DFT results

WC gives the (001) surface of Sn3AsTe2 (C2/m) (19.7 Å film) a density of states N(E) averaged over approximately E_F ± 0.2 eV of 0.436 states/eV per atom.
r2SCAN gives InNi3 (Pm-3m) a net spin moment of 0.23 Bohr magnetons per atom.
r2SCAN gives V3SiC (Pnma) a volume of 11.4 Å3/atom.
PET-OMat-S (machine-learned potential) gives Mg5PdCu4 (P4/mmm) a VRH shear modulus G of 32.46 GPa, a Young's modulus (Voigt–Reuss–Hill average) of 84.54 GPa, an elastic stiffness constant C11 of 88.51 GPa, an elastic stiffness constant C12 of 63.04 GPa, an elastic stiffness constant C13 of 61.81 GPa and an elastic stiffness constant C33 of 90.91 GPa.
Stillinger-Weber (force field) predicts that Hg3Cd2S2Se3 (Cm) has a transverse acoustic velocity v_T in polycrystalline form of 1.922 km/s and a Debye temperature (elastic) of 213.9 K.
PBEsol predicts that the (101) AgPdZr4 surface (P4/mmm) (12.6 Å thick film) has a density of states N(E) averaged over approximately E_F ± 0.2 eV of 0.880 states/eV per atom.
r2SCAN gives the neutral point defect Sn_i in Sn3CuAu2 (P312) (36 atoms per supercell) a density of states N(E) averaged over approximately E_F ± 0.4 eV of 0.337 states/eV per atom.
PBEsol gives the neutral point defect V_La in Pd7La (Fm-3m) (32 atoms per supercell) (remark: doubtful) a density of states N(E) averaged over approximately E_F ± 0.4 eV of 1.198 states/eV per atom.